{"formula": "m-ZrO2", "case": "(Ca(Zr) + Ca(Zr)) complex", "xc": "HSE06", "remark": "the host may rearrange around Ca_Zr–Ca_Zr(0); the host may rearrange around Ca_Zr(0)", "pair binding energy for neutral pair from neutral constituents (isolated defects minus complex) [eV]": 0.28}
{"formula": "hexagonal La2O3", "sg": "P-3m1", "case": "(V(La) + Y(La)) complex", "xc": "PBE0", "pair binding energy for (Y(La)-V(La))^{3-} from Y(La)^{0} + V(La)^{3-} (isolated defects minus complex) [eV]": 0.04}
{"formula": "sapphire (Al2O3)", "case": "(Zr(Al) + C(Al)) complex", "xc": "r²SCAN", "remark": "C_Al–Zr_Al(-2) has rearranged away from the named sites; the host may rearrange around C_Al–Zr_Al(-2); the host may rearrange around C_Al(-3)", "pair binding energy for (C(Al)-Zr(Al))^{2-} from C(Al)^{3-} + Zr(Al)^{1+} (isolated defects minus complex) [eV]": 2.63}
{"formula": "monoclinic HfO2", "sg": "P21/c", "case": "(Ti(Hf) + Ba(Hf)) complex", "xc": "HSE06", "remark": "the host may rearrange around Ba_Hf–Ti_Hf(0); the host may rearrange around Ba_Hf(0)", "pair binding energy for (Ba(Hf)-Ti(Hf))^{0} from Ba(Hf)^{0} + Ti(Hf)^{0} (isolated defects minus complex) [eV]": 1.06}
{"formula": "ZrSiO4", "sg": "I41/amd", "case": "(H(i) + La(Zr)) complex", "xc": "r²SCAN", "pair binding energy for (La(Zr)-H(i))^{0} from La(Zr)^{1-} + H(i)^{1+} (isolated defects minus complex) [eV]": 0.48, "pair binding energy for (La(Zr)-H(i))^{2-} from La(Zr)^{1-} + H(i)^{1-} (isolated defects minus complex) [eV]": -0.02}
{"formula": "β-Ga2O3", "case": "(Si(Ga) + Ge(Ga)) complex", "xc": "r²SCAN", "pair binding energy for (Ge(Ga)-Si(Ga))^{2+} from Ge(Ga)^{1+} + Si(Ga)^{1+} (isolated defects minus complex) [eV]": -0.35}
{"formula": "wurtzite AlN", "sg": "P63mc", "case": "O on N's site next to a vacancy of Al", "xc": "HSE06", "remark": "v_Al can rearrange into a lower defect", "pair binding energy for (O(N)-V(Al))^{1+} from O(N)^{1+} + V(Al)^{0} (isolated defects minus complex) [eV]": 1.31, "pair binding energy for (O(N)-V(Al))^{0} from O(N)^{1+} + V(Al)^{1-} (isolated defects minus complex) [eV]": 2.15, "pair binding energy for (O(N)-V(Al))^{1-} from O(N)^{1+} + V(Al)^{2-} (isolated defects minus complex) [eV]": 2.60, "pair binding energy for (O(N)-V(Al))^{2-} from O(N)^{1+} + V(Al)^{3-} (isolated defects minus complex) [eV]": 3.03}
{"formula": "zinc-blende InP", "sg": "F-43m", "case": "(V(In) + Mg(In)) complex", "xc": "HSE06", "remark": "Mg_In–v_In(0) can rearrange into a lower defect; the host may rearrange around Mg_In–v_In(0); Mg_In–v_In can rearrange into a lower defect; v_In(0) can rearrange into a lower defect; the host may rearrange around v_In(0); v_In can rearrange into a lower defect", "pair binding energy for (Mg(In)-V(In))^{0} from Mg(In)^{1-} + V(In)^{0} + h⁺ (isolated defects minus complex) [eV]": 1.87}
{"formula": "α-quartz SiO2", "sg": "P3221", "case": "vacancy of Si next to interstitial Li", "xc": "HSE06", "remark": "the host may rearrange around v_Si–Li_i(-1); the host may rearrange around v_Si(-2)", "pair binding energy for (V(Si)-Li(i))^{1-} from V(Si)^{2-} + Li(i)^{1+} (isolated defects minus complex) [eV]": 3.95}
{"formula": "zinc-blende GaAs", "sg": "F-43m", "case": "(H(i) + B(Ga)) complex", "xc": "HSE06", "pair binding energy for (B(Ga)-H(i))^{1+} from B(Ga)^{0} + H(i)^{1+} (isolated defects minus complex) [eV]": 0.18, "pair binding energy for (B(Ga)-H(i))^{0} from B(Ga)^{0} + H(i)^{1+} + e⁻ (isolated defects minus complex) [eV]": 1.10, "pair binding energy for (B(Ga)-H(i))^{1-} from B(Ga)^{0} + H(i)^{1-} (isolated defects minus complex) [eV]": 1.02}
{"formula": "diamond cubic Si", "sg": "Fd-3m", "case": "N on Si's site next to interstitial Ni", "xc": "HSE06", "remark": "the host may rearrange around N_Si–Ni_i(-1)", "pair binding energy for Fermi energy at mid-gap (isolated defects minus complex) [eV]": 0.54, "pair binding energy for Fermi energy at the conduction band edge (isolated defects minus complex) [eV]": 0.90}
{"formula": "α-quartz GeO2", "case": "(H(i) + Hf(Ge)) complex", "xc": "r²SCAN", "remark": "the host may rearrange around Hf_Ge–H_i(-1); the host may rearrange around H_i(-1)", "pair binding energy for (Hf(Ge)-H(i))^{1-} from Hf(Ge)^{0} + H(i)^{1-} (isolated defects minus complex) [eV]": 0.58}
{"formula": "ZnGaInO4", "sg": "P2/m", "case": "(V(Zn) + Sn(Ga)) complex, an ordered alloy", "xc": "PBE0", "pair binding energy for (Sn(Ga)-V(Zn))^{1-} from Sn(Ga)^{1+} + V(Zn)^{2-} (isolated defects minus complex) [eV]": 0.99}
{"formula": "rutile SnO2", "case": "(Zn(Sn) + N(O)) complex", "xc": "PBE0", "remark": "N_O(+4) may not be converged; the host may rearrange around N_O(+4)", "pair binding energy for (N(O)-Zn(Sn))^{3+} from N(O)^{4+} + Zn(Sn)^{1-} (isolated defects minus complex) [eV]": 6.22}
{"formula": "cubic Y2O3", "sg": "Ia-3", "case": "Si on Y's site next to interstitial H", "xc": "HSE06", "remark": "Si_Y–H_i(-2) has rearranged away from the named sites; some electrons of Si_Y(-2) may be the host's own", "pair binding energy for Fermi energy at the conduction band edge (isolated defects minus complex) [eV]": -0.38}
{"formula": "HfSiO4", "sg": "I41/amd", "case": "(La(Hf) + B(Si)) complex", "xc": "r²SCAN", "remark": "the host may rearrange around B_Si–La_Hf(+1)", "pair binding energy for (B(Si)-La(Hf))^{1+} from B(Si)^{1+} + La(Hf)^{0} (isolated defects minus complex) [eV]": 0.90}